According to CAM-B3LYP, ordered MgS0.5Te0.5 (space group P3m1) (+2.25% equibiaxial strain in (0001), other strain components zero) (remark: without LO-TO splitting) has a highest Γ-point phonon frequency of 331 cm^-1.
At the r2SCAN level, MgSiF6 (space group Fm-3m) (remark: without LO-TO splitting) shows a highest Γ-point phonon frequency of 740 cm^-1.
At the AM05 level, CsAlSi (space group P-6m2) (remark: without LO-TO splitting) shows a highest Γ-point phonon frequency of 428 cm^-1.
At the PBEsol level, FeCo4Pd (space group P3m1) (remark: without LO-TO splitting) shows a highest Γ-point phonon frequency of 290 cm^-1.